| crystal | symmetry | theory | result |
|---|---|---|---|
| Y5Fe2Cu | I4/mcm | r2SCAN | net magnetic moment μ 0.24 μB/atom |
| Sc6SnP2Se3 | C2/m | r2SCAN | volume per atom 20.8 Å³ per atom |
| Zr2CoSi | Amm2 | r2SCAN | Zr 4d orbital occupancy per atom 3.1; Zr 4d-band center vs. E_F (occupied states) -2.08 eV; Co 3d orbital occupancy per atom 7.8; Co 3d-band center vs. E_F (occupied states) -2.36 eV; Si 3p orbital occupancy per atom 3.1; Si 3p-band center vs. E_F (occupied states) -3.02 eV |
| LaSc3 | P-6m2, #187 | r2SCAN | first-neighbor distance r(Sc–Sc) 3.21 Å; first-neighbor distance r(La–La) 3.41 Å |
| Sc4Ru5Ga | P4/mmm, #123 | r2SCAN | K_0 161 GPa |
| CaCuGa4 | Cmcm, #63 | r2SCAN | mean Ca Bader volume 13.4 Å3; mean Cu Bader volume 15.5 Å3; mean Ga Bader volume 19.4 Å3 |
| ScRhAgAu | Pmmm, #47 | r2SCAN | calculated electronic band gap E_g with SOC included 0.00 eV |
| NaLiZrSe3 | P21/m, #11 | r2SCAN shifted to the HSE06 gap | long-wavelength limit of the optical refractive index n_∞ 2.56; electronic part of the relative permittivity (ε_el) 6.55; RI at 589 nm 3.14; Δn(λ → ∞) 0.321; birefringence (λ = 589 nm) 1.061; direct-transition absorption onset at α = 1 × 10⁴ cm⁻¹ 2.10 eV |
| Ti4O3F9 | C2, #5 | r2SCAN+U | mean Ti Bader volume 7.1 Å3; mean O Bader volume 16.3 Å3; mean F Bader volume 14.8 Å3 |
| La2Ni4Ga3 | Cmce, #64 | r2SCAN | La 5d orbital occupancy per atom 2.4; La 5d-band center vs. E_F (occupied states) -2.81 eV; La 4f orbital occupancy per atom 0.2; La 4f-band center vs. E_F (occupied states) -1.81 eV; Ni 3d orbital occupancy per atom 8.9; Ni 3d-band center vs. E_F (occupied states) -2.00 eV |
| Y4AlSe3 | Pm-3m, #221 | r2SCAN | volume per atom 24.8 Å³ per atom |
| Sc5MgNi6 | Immm, #71 | r2SCAN | heat of formation -0.41 eV atom⁻¹ |